Li2GeCrS6 (R3) by PET-OMat-S (machine-learned potential) → lowest optical phonon at the zone centre (negative if imaginary) -83.56 cm⁻¹
Pb2SnTiO6 (Pmm2) by DFT (PBEsol) → lowest optical phonon at the zone centre (negative if imaginary) -34.79 cm⁻¹, mean electronic relative permittivity 6.479, long-wavelength refractive index (mean over directions) 2.545
hafnium carbide (Hf6C5) (C2/m) by PET-OMAD-S (machine-learned potential) → lowest optical phonon at the zone centre (negative if imaginary) 134.3 cm⁻¹
In2GaP3 (Cc) by DFT (PBE) → lowest optical phonon at the zone centre (negative if imaginary) 55.49 cm⁻¹
brucite-type H2NiO2, +1.5% biaxial strain parallel to (0001), zero out-of-plane strain by vdW-DF-C09 → lowest optical phonon at the zone centre (negative if imaginary) 323.7 cm⁻¹
SiGeO4 (I41md), +2% uniaxial strain along [001] by PET-MAD-S 1.6 (machine-learned potential) → lowest optical phonon at the zone centre (negative if imaginary) 211.0 cm⁻¹
half-Heusler LuNiBi, -1.5% biaxial strain parallel to (001), zero out-of-plane strain by DFT (PBE) → lowest optical phonon at the zone centre (negative if imaginary) 125.0 cm⁻¹
LaKO2 (R-3m), at 10 GPa by DFT (PBEsol) → lowest optical phonon at the zone centre (negative if imaginary) -120.5 cm⁻¹, mean electronic relative permittivity 3.729, long-wavelength refractive index (mean over directions) 1.931
indium aluminum antimonide (In2AlSb3) (Imm2) by DFT (PBE) → lowest optical phonon at the zone centre (negative if imaginary) 41.11 cm⁻¹
Ga2AlPAs2 (P3m1) by DFT (PBE) → lowest optical phonon at the zone centre (negative if imaginary) 60.17 cm⁻¹
TiCu intermetallic (P3m1) by MACE-MPA-0 (machine-learned potential) → lowest optical phonon at the zone centre (negative if imaginary) 29.05 cm⁻¹
4H-Ge (P63/mmc), +1.2% biaxial strain parallel to (0001) by Tersoff (force field) → lowest optical phonon at the zone centre (negative if imaginary) 73.63 cm⁻¹